- Li$_2$TeI$_6$ (space group R$\bar{3}$, no. 148): PET-MAD-S 1.6+D3(BJ) (machine-learned potential) VRH shear modulus G 9.04 GPa, Hill Young's modulus E$_H$ 22.25 GPa, stiffness matrix element C11 35.07 GPa, stiffness matrix element C12 8.53 GPa, stiffness matrix element C13 5.63 GPa, stiffness matrix element C33 19.65 GPa
- RbCuSe (space group P6$_3$/mmc, no. 194): PBEsol VRH shear modulus G 23.42 GPa, Hill Young's modulus E$_H$ 58.56 GPa, stiffness matrix element C11 96.74 GPa, stiffness matrix element C12 37.67 GPa, stiffness matrix element C13 14.08 GPa
- Cu$_3$Pt$_9$Al$_4$ (space group Amm2, no. 38): SevenNet-l3i5 (machine-learned potential) VRH shear modulus G 49.11 GPa, Hill Young's modulus E$_H$ 136.1 GPa, ν$_H$ 0.386, longitudinal acoustic velocity (polycrystalline average) 4.241 km s⁻¹, speed of sound (shear waves, polycrystal) 1.829 km s⁻¹, Debye temperature from elastic wave velocities 252.1 K
- Mg3Hg3Se5Te (space group P3m1): MACE-MPA-0 (machine-learned potential) VRH shear modulus G 14.24 GPa, Hill Young's modulus E$_H$ 38.15 GPa, stiffness matrix element C11 64.61 GPa, stiffness matrix element C12 30.82 GPa, stiffness matrix element C13 25.27 GPa, stiffness matrix element C33 65.97 GPa
- Ti3Ag3Au (space group Cmmm): MACE-MPA-0 (machine-learned potential) VRH shear modulus G 38.93 GPa, Hill Young's modulus E$_H$ 105.5 GPa, total energy with respect to the Cmcm configuration with 56% unlike-atom pairs -8.448 meV per atom, ν$_H$ 0.355, longitudinal acoustic velocity (polycrystalline average) 4.345 km s⁻¹, speed of sound (shear waves, polycrystal) 2.058 km s⁻¹
- Li$_2$CuBiS$_4$ (space group Pc, no. 7): PET-MAD-S 1.6 (machine-learned potential) VRH shear modulus G 13.69 GPa, Hill Young's modulus E$_H$ 36.64 GPa, ν$_H$ 0.338, longitudinal acoustic velocity (polycrystalline average) 3.779 km s⁻¹, speed of sound (shear waves, polycrystal) 1.868 km s⁻¹, Debye temperature from elastic wave velocities 223.0 K
- Sc2CoPb (space group P4/mmm): MACE-MPA-0 (machine-learned potential) VRH shear modulus G 30.78 GPa, Hill Young's modulus E$_H$ 81.08 GPa, stiffness matrix element C11 147.5 GPa, stiffness matrix element C12 26.97 GPa, stiffness matrix element C13 53.62 GPa, stiffness matrix element C33 103.2 GPa
- Co2NiSn (space group P4/mmm): SevenNet-l3i5 (machine-learned potential) VRH shear modulus G 60.75 GPa, Hill Young's modulus E$_H$ 161.8 GPa, stiffness matrix element C11 215.3 GPa, stiffness matrix element C12 156.1 GPa, stiffness matrix element C13 126.7 GPa, stiffness matrix element C33 202.6 GPa